Simulation summary

a-InZnO (In:Zn = 1:3), O atom (neighbours Zn at 1.95 Å (which has 4 O), Zn at 2.00 Å (4 O), Zn at 2.02 Å (4 O), Zn at 2.12 Å (3 O); 3.7 Å from the defect) at an O vacancy (charge 0; the missing O was bonded to 2 In and 2 Zn; nearest metals In at 1.4 Å, Zn at 2.1 Å, In at 2.7 Å, Zn at 3.2 Å and Zn at 3.3 Å) by r2SCAN with a full core hole (remark: such values missed their lab check; a learned potential made the glass; includes a lasting rearrangement of the glass) => defect-induced shift of the same atom's O K-edge onset -0.04 eV, O K-edge XAS spectral centroid relative to that of the same atom in the absence of the defect -0.14 eV
amorphous In-Ga oxide (In:Ga = 3:1), O atom (neighbours Ga at 1.89 Å (which has 5 O), In at 2.16 Å (5 O), In at 2.22 Å (6 O), In at 2.25 Å (5 O); 3.89 Å from the defect) at an O vacancy (charge +2; the missing O was bonded to 1 In and 2 Ga; nearest metals Ga at 2.1 Å, In at 2.3 Å, Ga at 2.8 Å, In at 3.4 Å and Ga at 3.4 Å) by LAK with a full core hole on r2SCAN geometries (remark: such values missed their lab check; a learned potential made the glass; includes a lasting rearrangement of the glass) => defect-induced shift of the same atom's O K-edge onset -0.14 eV, O K-edge XAS spectral centroid relative to that of the same atom in the absence of the defect -0.24 eV
a-InGaZnO<sub>4</sub> model prepared by cooling at 3 K/ps, O atom (of a hydroxyl; neighbours Ga at 1.87 Å (which has 4 O), Zn at 2.00 Å (4 O); H at 0.989 Å; 0.99 Å from the defect) at interstitial H (charge +1; as a hydroxyl; nearest metals Ga at 2.3 Å, Zn at 2.4 Å, Zn at 2.5 Å, Ga at 2.6 Å and Zn at 3.2 Å) by r2SCAN with a full core hole (remark: such values missed their lab check; a learned potential made the glass) => defect-induced shift of the same atom's O K-edge onset 1.29 eV, O K-edge XAS spectral centroid relative to that of the same atom in the absence of the defect 1.11 eV
amorphous In-Ga-Zn oxide (In:Ga:Zn = 3:1:2), O atom (of a hydroxyl; neighbours In at 2.21 Å (which has 6 O), In at 2.21 Å (5 O), In at 2.21 Å (6 O); H at 0.999 Å; 1.0 Å from the defect) at interstitial H (charge +1; as a hydroxyl; nearest metals Ga at 2.4 Å, In at 2.6 Å, In at 2.6 Å, Zn at 2.7 Å and In at 2.8 Å) by r2SCAN with half a core hole (remark: such values missed their lab check; a learned potential made the glass) => defect-induced shift of the same atom's O K-edge onset 2.20 eV, O K-edge XAS spectral centroid relative to that of the same atom in the absence of the defect 1.67 eV
amorphous In-Ga-Zn-O (In:Ga:Zn = 4:1:1), O atom (of a hydroxyl; neighbours In at 2.20 Å (which has 6 O), Zn at 2.23 Å (4 O), In at 2.33 Å (6 O); H at 0.974 Å; 0.97 Å from the defect) at interstitial H (charge +1; as a hydroxyl; nearest metals In at 2.6 Å, Zn at 2.6 Å, In at 2.7 Å, In at 2.8 Å and Ga at 3.2 Å) by r2SCAN with a full core hole (remark: such values missed their lab check; a learned potential made the glass) => defect-induced shift of the same atom's O K-edge onset 2.03 eV, O K-edge XAS spectral centroid relative to that of the same atom in the absence of the defect 0.81 eV
amorphous In-Ga-Zn-O (In:Ga:Zn = 10:1:1), O atom (neighbours In at 2.08 Å (which has 6 O), In at 2.18 Å (6 O), In at 2.26 Å (6 O), In at 2.63 Å (5 O); 2.6 Å from the defect) at an O vacancy (charge 0; the missing O was bonded to 2 In and 1 Zn; nearest metals In at 1.7 Å, In at 1.9 Å, Zn at 2.1 Å, In at 3.4 Å and In at 3.5 Å) by LAK with a full core hole on r2SCAN geometries (remark: such values missed their lab check; a learned potential made the glass; it may ionize in a larger cell) => defect-induced shift of the same atom's O K-edge onset -0.18 eV, O K-edge XAS spectral centroid relative to that of the same atom in the absence of the defect -0.08 eV
amorphous In-Zn oxide (In:Zn = 1:1), O atom (neighbours Zn at 2.06 Å (which has 4 O), Zn at 2.07 Å (5 O), In at 2.07 Å (5 O), In at 2.19 Å (5 O); 2.52 Å from the defect) at an O vacancy (charge +2; the missing O was bonded to 3 In and 1 Zn; nearest metals Zn at 2.1 Å, In at 2.4 Å, In at 2.6 Å, In at 2.7 Å and Zn at 2.8 Å) by r2SCAN with a full core hole (remark: such values missed their lab check; a learned potential made the glass) => defect-induced shift of the same atom's O K-edge onset -0.38 eV, O K-edge XAS spectral centroid relative to that of the same atom in the absence of the defect -0.12 eV
amorphous In-Ga-Zn-O (In:Ga:Zn = 4:2:3), O atom (neighbours In at 2.01 Å (which has 4 O), In at 2.17 Å (6 O), In at 2.30 Å (6 O), Zn at 2.32 Å (5 O); 2.28 Å from the defect) at an O vacancy (charge +2; the missing O was bonded to 2 In and 1 Zn; nearest metals Zn at 2.0 Å, In at 2.4 Å, In at 2.6 Å, In at 3.1 Å and Zn at 3.1 Å) by r2SCAN with a full core hole (remark: such values missed their lab check; a learned potential made the glass) => defect-induced shift of the same atom's O K-edge onset -0.67 eV, O K-edge XAS spectral centroid relative to that of the same atom in the absence of the defect 0.10 eV
amorphous In-Ga-Zn-O (In:Ga:Zn = 1:1:4), O atom (neighbours Ga at 1.86 Å (which has 4 O), Zn at 1.94 Å (4 O), In at 2.21 Å (5 O); 2.61 Å from the defect) at an O vacancy (charge +2; the missing O was bonded to 2 In and 2 Zn; nearest metals Zn at 2.4 Å, In at 2.4 Å, In at 2.4 Å, Zn at 2.9 Å and Zn at 3.4 Å) by r2SCAN with a full core hole (remark: such values missed their lab check; a learned potential made the glass) => defect-induced shift of the same atom's O K-edge onset -0.32 eV, O K-edge XAS spectral centroid relative to that of the same atom in the absence of the defect -0.21 eV
amorphous In-Ga-Zn oxide (In:Ga:Zn = 5:1:3), O atom (neighbours Zn at 2.05 Å (which has 4 O), In at 2.15 Å (6 O), In at 2.21 Å (5 O), In at 2.27 Å (6 O); 2.4 Å from the defect) at an O vacancy (charge +2; the missing O was bonded to 4 In; nearest metals In at 2.2 Å, In at 2.4 Å, In at 2.4 Å, In at 2.4 Å and Zn at 3.6 Å) by r2SCAN with half a core hole (remark: such values missed their lab check; a learned potential made the glass) => defect-induced shift of the same atom's O K-edge onset 0.12 eV, O K-edge XAS spectral centroid relative to that of the same atom in the absence of the defect -0.36 eV
am-In<sub>2</sub>O<sub>3</sub>, O atom (neighbours In at 2.13 Å (which has 5 O), In at 2.15 Å (6 O), In at 2.51 Å (6 O), In at 2.54 Å (6 O); 1.97 Å from the defect) at an O vacancy (charge +2; the missing O was bonded to 4 In; nearest metals In at 2.0 Å, In at 2.4 Å, In at 2.5 Å, In at 2.7 Å and In at 3.2 Å) by LAK with a full core hole on r2SCAN geometries (remark: such values missed their lab check; a learned potential made the glass; includes a lasting rearrangement of the glass) => defect-induced shift of the same atom's O K-edge onset -0.04 eV, O K-edge XAS spectral centroid relative to that of the same atom in the absence of the defect -0.54 eV
amorphous In-Ga-Zn oxide (In:Ga:Zn = 5:1:6), O atom (neighbours In at 2.12 Å (which has 4 O), In at 2.19 Å (5 O), In at 2.26 Å (4 O), In at 2.46 Å (5 O); 2.33 Å from the defect) at an O vacancy (charge 0; the missing O was bonded to 4 In; nearest metals In at 1.5 Å, In at 2.1 Å, In at 2.2 Å, In at 2.6 Å and Zn at 3.7 Å) by r2SCAN with half a core hole (remark: such values missed their lab check; a learned potential made the glass) => defect-induced shift of the same atom's O K-edge onset -0.26 eV, O K-edge XAS spectral centroid relative to that of the same atom in the absence of the defect -0.06 eV
amorphous In-Ga-Zn-O (In:Ga:Zn = 2:1:2), O atom (of a hydroxyl; neighbours Zn at 2.09 Å (which has 4 O), In at 2.19 Å (6 O), In at 2.20 Å (6 O); H at 0.998 Å; 1.0 Å from the defect) at interstitial H (charge +1; as a hydroxyl; nearest metals In at 2.6 Å, Zn at 2.7 Å, In at 2.7 Å, In at 2.7 Å and In at 2.8 Å) by LAK with a full core hole on r2SCAN geometries (remark: such values missed their lab check; a learned potential made the glass) => defect-induced shift of the same atom's O K-edge onset 2.35 eV, O K-edge XAS spectral centroid relative to that of the same atom in the absence of the defect 1.28 eV
am-Ga<sub>2</sub>O<sub>3</sub>, O atom (neighbours Ga at 1.95 Å (which has 3 O), Ga at 1.97 Å (5 O), Ga at 2.00 Å (4 O), Ga at 2.10 Å (5 O); 2.22 Å from the defect) at an O vacancy (charge 0; the missing O was bonded to 3 Ga; nearest metals Ga at 1.6 Å, Ga at 1.6 Å, Ga at 1.9 Å, Ga at 3.4 Å and Ga at 3.5 Å) by r2SCAN with half a core hole (remark: such values missed their lab check; a learned potential made the glass) => defect-induced shift of the same atom's O K-edge onset -1.16 eV, O K-edge XAS spectral centroid relative to that of the same atom in the absence of the defect -0.49 eV
amorphous In-Ga-Zn-O (In:Ga:Zn = 1:2:1), O atom (neighbours Ga at 1.81 Å (which has 4 O), In at 2.10 Å (5 O), In at 2.19 Å (6 O); 2.87 Å from the defect) at an O vacancy (charge +2; the missing O was bonded to 1 In, 1 Ga and 1 Zn; nearest metals Zn at 2.1 Å, Ga at 2.7 Å, In at 2.9 Å, Zn at 3.4 Å and Ga at 3.5 Å) by r2SCAN with a full core hole (remark: such values missed their lab check; a learned potential made the glass; includes a lasting rearrangement of the glass) => defect-induced shift of the same atom's O K-edge onset -0.24 eV, O K-edge XAS spectral centroid relative to that of the same atom in the absence of the defect -0.09 eV
amorphous In-Ga-Zn-O (In:Ga:Zn = 2:1:1), O atom (neighbours Ga at 1.86 Å (which has 5 O), Zn at 1.87 Å (4 O), In at 2.05 Å (5 O); 2.51 Å from the defect) at an O vacancy (charge +2; the missing O was bonded to 2 In and 2 Zn; nearest metals Zn at 2.2 Å, Zn at 2.4 Å, In at 2.5 Å, In at 2.7 Å and Ga at 2.9 Å) by LAK with a full core hole on r2SCAN geometries (remark: such values missed their lab check; a learned potential made the glass; includes a lasting rearrangement of the glass) => defect-induced shift of the same atom's O K-edge onset 0.34 eV, O K-edge XAS spectral centroid relative to that of the same atom in the absence of the defect 0.28 eV
amorphous In-Ga-Zn-O (In:Ga:Zn = 1:3:2), O atom (of a hydroxyl; neighbours Ga at 1.89 Å (which has 4 O), Zn at 2.10 Å (4 O); H at 0.970 Å; 0.97 Å from the defect) at interstitial H (charge +1; as a hydroxyl; nearest metals Ga at 2.3 Å, Zn at 2.4 Å, Ga at 3.3 Å, Zn at 3.3 Å and Zn at 3.4 Å) by r2SCAN with half a core hole (remark: such values missed their lab check; a learned potential made the glass) => defect-induced shift of the same atom's O K-edge onset 2.12 eV, O K-edge XAS spectral centroid relative to that of the same atom in the absence of the defect 1.11 eV
a-InGaO (In:Ga = 1:1), O atom (neighbours Ga at 1.87 Å (which has 5 O), Ga at 1.89 Å (5 O), In at 2.07 Å (5 O); 3.64 Å from the defect) at an O vacancy (charge +2; the missing O was bonded to 3 In; nearest metals In at 1.9 Å, In at 2.3 Å, In at 2.4 Å, In at 3.1 Å and Ga at 3.2 Å) by r2SCAN with half a core hole (remark: such values missed their lab check; a learned potential made the glass) => defect-induced shift of the same atom's O K-edge onset -1.09 eV, O K-edge XAS spectral centroid relative to that of the same atom in the absence of the defect 0.23 eV
amorphous In-Ga-Zn oxide (In:Ga:Zn = 1:1:2), O atom (neighbours Zn at 1.83 Å (which has 3 O), Ga at 1.85 Å (4 O), Zn at 1.95 Å (5 O); 3.48 Å from the defect) at an O vacancy (charge +2; the missing O was bonded to 1 Ga and 2 Zn; nearest metals Zn at 2.4 Å, Zn at 2.5 Å, Ga at 3.0 Å, Zn at 3.6 Å and Zn at 3.6 Å) by LAK with a full core hole on r2SCAN geometries (remark: such values missed their lab check; a learned potential made the glass) => defect-induced shift of the same atom's O K-edge onset -0.54 eV, O K-edge XAS spectral centroid relative to that of the same atom in the absence of the defect 0.17 eV